## adsorbed CH2CHOH on Co(0001)
rev-vdW-DF2 results
smallest bond length between C of the adsorbate and Co of the surface: 1.97 Å
longest intra-adsorbate C-H bond length: 1.14 Å
intramolecular C–C bond length of the adsorbed species: 1.45 Å
intramolecular C–O bond length of the adsorbed species: 1.43 Å
intramolecular O–H bond length of the adsorbed species: 0.98 Å

## CH2NH2 adsorbed on Al/Co-terminated CoAl(110)
rev-vdW-DF2 results
smallest bond length between C of the adsorbate and Co of the surface: 2.03 Å
smallest bond length between C of the adsorbate and Al of the surface: 2.45 Å
smallest bond length between H of the adsorbate and Co of the surface: 1.72 Å
smallest bond length between N of the adsorbate and Al of the surface: 2.02 Å
longest intra-adsorbate C-H bond length: 1.18 Å
intramolecular C–N bond length of the adsorbed species: 1.51 Å